DFT results

| Formula | System | Method | Result |
|---|---|---|---|
| zb-GaN:Li,Ta with Li on 16.7% and Ta on 16.7% of cation sites | relaxed lattice parameters and positions (zero stress), one Ga32Li8Ta8N48 SQS, no configurational averaging | r2SCAN+rVV10 | mean Bader net atomic charge on gallium 1.63 e; mean Bader net atomic charge on tantalum 2.48 e; mean Bader net atomic charge on lithium 0.88 e; mean Bader net atomic charge on nitrogen -1.65 e |
| zb-GaN:Be,Ge with Be on 16.7% and Ge on 16.7% of cation sites | relaxed lattice parameters and positions (zero stress), one Ga32Be8Ge8N48 SQS, no configurational averaging | r2SCAN+rVV10 | mean Bader net atomic charge on gallium 1.65 e; mean Bader net atomic charge on germanium 2.06 e; mean Bader net atomic charge on beryllium 1.73 e; mean Bader net atomic charge on nitrogen -1.73 e |